First-principles data

crystal & space group & system & method & remark & a_iso(⁶⁷Zn) [MHz] & Zn-67 anisotropic HFCC A_dip (A∥ = A_iso + 2A_dip) [MHz] \\
\hline
zinc monoxide (ZnO) & - & vacancy–hydrogen defect pair (V(Zn)–Hᵢ), charge 0, spin 1/2, about C1 symmetry, nucleus: Zn with 4 O at 1.94 to 2.00 Å, 2.0 Å from the atom with the most spin, the lower in isotropic coupling's size of 2 such & HSE06 & the isotropic part lacks core polarization & -17.9 & -1.66 \\
indium gallium zinc oxide (InGaZnO₄) & P2/m, #10 & zinc–zinc defect pair (Zn(Ga)–Zn(Ga)), Ga and Zn ordered in rows, charge -1, spin 1/2, about Cs symmetry, nucleus: Zn with 4 O at 1.96 to 2.00 Å, 2.0 Å from the atom with the most spin & r2SCAN on HSE06 geometries & the isotropic part lacks core polarization & -19.0 & -2.19 \\